{"compound": "Zr2Ti2MoC4", "space_group": "Cm, no. 8", "system": "(001) plane strained biaxially by -4.5%, remaining dimensions unchanged", "method": "r²SCAN", "average nearest-neighbour interatomic distance [angstrom]": 2.089, "smallest first-neighbour distance of carbon [angstrom]": 2.044, "longest C bond length in the first coordination shell [angstrom]": 2.304}
{"compound": "CsFeF6", "space_group": "R-3m", "method": "r²SCAN", "remark": "doubtful: two programs disagree under PBEsol", "average nearest-neighbour interatomic distance [angstrom]": 1.925, "mean Fe-site bond distance (CN = 6) [angstrom]": 1.761}